DFT results

[r2SCAN+rVV10] LuSc₂Se₆ (P3̄m1): shear modulus = 7 GPa, Young's modulus = 20 GPa